First-principles data

fluorine-passivated α-Al₂O₃(0001) with 10.2 fluorine atoms per nm², ligand transfer F* + Zn(C2H5)2 → C2H5* + ZnF(C2H5), which hands C2H5 to a top Al atom (originally bonded to 2 O and 2 F), periodic surface cell, 1.37 nm² in area
functional: ωB97M-V//r2SCAN+rVV10
remark: r2SCAN+rVV10 missed its lab check on barriers; a more strongly bound state lies off this path; the starting site has a lower form
overall barrier including desorption (largest rise from any state to a later one): 1.16 eV

amorphous SiO₂ with 4.1 OH/nm², band of the bend of OH bonded to Si (mixed with the Si-O stretch of OH bonded to Si; 3 modes per cell) at the reacting site after the step O-H* + O-HfBr3* → (O)2HfBr2* + HBr (earlier: HfBr4 binds at O-H and loses Br as HBr), computational cell 1.5 nm² in area
functional: r2SCAN+rVV10
remark: one small patch, and a learned potential made the glass; the product may have lower forms; less sure, as it couples to atoms that were held
relative contribution of the named vibration to the band: 63 %

Ni(tmeda)Cl2 adsorbed on Al-terminated Ni2Al3(10-11), tmeda: tetramethylethylenediamine
functional: optB88-vdW//rev-vdW-DF2
remark: the same calculation in rev-vdW-DF2 missed its lab check on binding energies
Gibbs adsorption energy within the harmonic approximation at 200 °C and 10 Pa: -3.69 eV
Gibbs adsorption energy within the harmonic approximation at 300 °C and 10 Pa: -3.41 eV
Gibbs adsorption energy within the harmonic approximation at 400 °C and 10 Pa: -3.14 eV

MoO₂I₂(a) → MoOI₂(a) + O(a) on the Mo(321) surface with a preadsorbed boron density of 16.2 atoms/nm², slab area 1.11 × 10⁻¹⁴ cm² per cell
functional: harmonic transition-state theory on optB88-vdW//rev-vdW-DF2
remark: the same calculation in rev-vdW-DF2 missed its lab check on clean surfaces' barriers; the saddle has no imaginary mode on a rigid slab; the surface itself rearranges; the search may have missed a lower arrangement of the layer; may be too fast, as any rise to the separated fragments isn't counted
log10 of the probability of reaction per surface impingement from the gas at 300 °C: 0.0

SiH3(NMe2) adsorbed on TiN(111), with a full layer of F in the places of the next N, molecular adsorption, coverage 1.08 nm⁻²
functional: vdW-DF2
remark: not checked against measurements; an idealized termination
adsorption energy (negative if bound): -0.42 eV

O vacancy with added N near the amorphous ZrO₂/amorphous SiO₂ interface, d_int = 1.2 Å (in a-ZrO₂, from interface #1)
functional: HSE06 hybrid DFT
remark: one site in one model; the defect moves or rebonds away from this site
net spin moment of the cell at charge +5: 0.00 Bohr magnetons
d(N–O), shortest bond of the N atom, q = +5: 1.225 angstrom
partial charge of the nitrogen atom from intrinsic atomic orbitals, charge state +5: 0.32 e

InGaZnO4 (R3m) with Zr on 4% of the In sites (4.9×10²⁰ cm⁻³), crystal with Ga and Zn in separate layers, periodic array of neutral dopants, at the undoped r2SCAN lattice, no spin-orbit coupling
functional: TASK on r2SCAN geometries
remark: not checked against measurements
Fermi level relative to the conduction band minimum: 0.706 eV

substitutional P_Al at the coincidence boundary between NiAl (110) and N-terminated wz-AlN (0001̄), area per solute 0.93 nm², supercell with 8:11 surface cells, rotation angle 12.4°, in-plane strains in AlN of 3.7% and -2.7%
functional: r2SCAN meta-GGA
remark: this method missed its lab check; an idealized interface, with no sites tried inside the AlN; the conductor would break within itself first
change in ideal work of separation per segregant atom, Rice-Wang thermodynamic model, segregant on the NiAl fracture surface (negative if embrittling): -0.73 eV
solute effect on work of separation, ΔW_sep per unit area, solute on the NiAl cleavage surface: -0.13 J/m²

vitreous HfSiO₄, reaction Si-O + H2S → Si-SH + H-O of one molecule with one Si-O bond, post-reaction structure for a 1.62 Å scissile bond chosen as representative, where the attacked silicon had 4 O ligands and the leaving oxygen bound 2 Si at 138° to the bond
functional: r2SCAN+rVV10
remark: a learned potential made the glass; other bonds change too
Bader effective charge of the Si being attacked: 3.13 e
net atomic charge of the leaving O from Bader analysis: -1.46 e
q_Bader(S of the molecule): -0.66 e
Bader charge q(H) of the transferred atom: 0.62 e

Ir interstitial defect in hydrogenated a-C with 36 at.% H, net charge 0, mean of the cells
functional: HSE06 on r2SCAN geometries
remark: not checked against measurements; the glass is a bond-switching model; charge or spin leaves the guest in some cells; a saddle is unconfirmed; a lower path may be missing
barrier to diffuse 10 Å from its lowest-energy site: 3.55 eV

Zr in place of one Co atom 3.8 Å below the Co/Si-terminated CoSi2(110) surface, Zr relaxes off the site
functional: rev-vdW-DF2
h_Zr above the clean-surface top atomic plane: -2.84 angstrom
shift of Zr from its lattice site: 0.96 angstrom
distance from the zirconium atom to its nearest silicon neighbor: 2.59 angstrom
Bader effective charge of Zr: 1.22 e
largest shift in a host atom's position: 1.04 angstrom

O out-diffusion at Al-terminated Al₃Ta(110), 1.4 O atoms/nm², from the lowest-energy site at a depth of 2.15–5 Å to the lowest-energy site within 2.15 Å below the surface
functional: BEEF-vdW on rescaled rev-vdW-DF2 geometries
remark: not checked against measurements; not the effective barrier, as the route passes a lower minimum that would trap the atom
energy of the saddle point relative to the starting site, without zero-point energy: 0.41 eV